DFT results

orthorhombic FeNiBi₂ [Cmmm, no. 65], -2.4% strain applied along the [100] axis
functional: DFT (PBEsol)
density of states within about 0.4 eV of the Fermi level: 0.811 states/eV per atom
spin polarisation near the Fermi level: -28.58 %
largest spin moment on one atom: 2.394 μB
energy relative to the unstrained cell: 3.675 meV/atom
uniaxial stress, positive in tension: -2.493 GPa

Si [Cmcm]
functional: LAK
remark: doubtful: the k-mesh, or the interpolation on it, may be too coarse
density of states within about 0.4 eV of the Fermi level: 0.352 states/eV per atom

monoclinic Ni₂Cu₃Al [Pm, no. 6]
functional: rSCAN
density of states within about 0.4 eV of the Fermi level: 0.662 states/eV per atom
spin polarisation near the Fermi level: -41.14 %
largest spin moment on one atom: 0.569 μB

cubic CuIn₅Se₈ [F4̄3m, no. 216]
functional: TPSS
density of states within about 0.4 eV of the Fermi level: 0.271 states/eV per atom

hexagonal Hf₅CoSn₃ [P6₃/mcm, no. 193]
functional: DFT (PBE)
density of states within about 0.4 eV of the Fermi level: 0.802 states/eV per atom

hexagonal TaNbCo₃Ga [P6̄m2, no. 187]
functional: r2SCAN meta-GGA
density of states within about 0.4 eV of the Fermi level: 1.189 states/eV per atom

cubic ReTe₂ [Pa3̄, no. 205]
functional: DFT (PBEsol)
density of states within about 0.4 eV of the Fermi level: 0.917 states/eV per atom
spin polarisation near the Fermi level: -37.94 %
largest spin moment on one atom: 0.803 μB

tetragonal Sn [P4/nmm, no. 129], -1% strain applied along the [001] axis
functional: DFT-LDA
density of states within about 0.4 eV of the Fermi level: 0.551 states/eV per atom
energy relative to the unstrained cell: -5.612 meV/atom
uniaxial stress, positive in tension: -1.808 GPa

Ta2W3CrC6 [Cm]
functional: WC
remark: doubtful
density of states within about 0.4 eV of the Fermi level: 0.448 states/eV per atom

cubic Mg₂VO₄ [Fd3̄m, no. 227], strained +3.6% in shear between [001] and [110]
functional: DFT-LDA
remark: doubtful
density of states within about 0.4 eV of the Fermi level: 0.377 states/eV per atom
spin polarisation near the Fermi level: 97.08 %

TaMo3 [Pmma]
functional: DFT (PBE)
density of states within about 0.4 eV of the Fermi level: 0.499 states/eV per atom
energy relative to the Fm-3m order: 17.82 meV/atom

CoNi7SiGe7 [Cm], +2.25% biaxial strain in the (100) plane
functional: DFT (PBEsol)
remark: doubtful: the average over energy may be far from the value at the Fermi level itself, and can even change the other way
density of states within about 0.4 eV of the Fermi level: 0.358 states/eV per atom

hexagonal InB₂Sb₃ [P6̄m2, no. 187]
functional: PBE+D3(BJ)
density of states within about 0.4 eV of the Fermi level: 0.336 states/eV per atom

tetragonal TaNbRu₂ [P4mm, no. 99], under biaxial strain of +4.5% in the (110) plane
functional: r²SCAN+D3(BJ)-ATM
density of states within about 0.4 eV of the Fermi level: 0.766 states/eV per atom

monoclinic Al₈C₃Sn₃ [C2/m, no. 12]
functional: PBE+D3
remark: doubtful: the k-mesh, or the interpolation on it, may be too coarse
density of states within about 0.4 eV of the Fermi level: 0.257 states/eV per atom

trigonal In₂Al₄As₄BiP [P3m1, no. 156]
functional: r2SCAN meta-GGA
density of states within about 0.4 eV of the Fermi level: 0.133 states/eV per atom